formula, case, method, remark, result
CH₃ on the Al-terminated (110) surface of Al₃Ti, -, rev-vdW-DF2, -, "shortest C-Al distance (adsorbate C, surface Al) 2.01 Å; intramolecular C–H bond length of the adsorbed species 1.10 Å"
monoclinic P21/c Hf₀.₅Zr₀.₅O₂ with 3.12% anion-site N doping and 1.56% of O sites vacant for charge compensation, "cell and ions relaxed to zero stress, single Hf₁₆Zr₁₆O₆₁N₂ SQS cell", HSE06 on r2SCAN+rVV10 geometries, not checked against measurements, relative energy with respect to the ferroelectric Pca2_1 phase -75.9 meV per formula unit
hydroxyl-terminated α-Al₂O₃(0001) at a bridging OH coverage of 15.3 nm⁻², "O atom (in H2HfO2; bonded to H and Hf; one of 2 alike) of the adsorbed product of the step O-H* + O-Hf(OH)3* → (O)2Hf(OH)2* + H2O (earlier: HfCl4 binds at O-H and loses Cl as HCl, then H2O replaces the grafted group's Cl with OH, releasing HCl (three times)), coverage = 0.73/nm2", r2SCAN ΔSCF on r2SCAN+rVV10 geometries, "its lab check passed, but had no case like this; the product may have lower forms", "oxygen 1s ionisation energy referred to the adsorbate-free surface's vacuum level after calibration against a single measured line 535.42 eV; O 1s relative binding energy (substrate line set to zero) 1.18 eV; O 1s XPS shift due to initial-state effects, measured from the substrate's own peak 0.45 eV; final-state contribution to the O 1s core-level shift relative to the substrate peak 0.73 eV"
splitting of adsorbed SiBrCl₂ into adsorbed SiCl₂ and one bromine adatom on the silicon-terminated (101̄1) plane of hexagonal MoSi₂, -, harmonic transition-state theory on optB88-vdW//rev-vdW-DF2, the same calculation in rev-vdW-DF2 missed its lab check on barriers; the surface itself rearranges, "log10 of the forward rate constant in s⁻¹ at 200 °C 11.4; log10 of the forward rate constant in s⁻¹ at 300 °C 11.7; log10 of the forward rate constant in s⁻¹ at 400 °C 11.9; log10 of the site-normalized backward rate constant in s⁻¹ at unit coverages, 300 °C 4.0"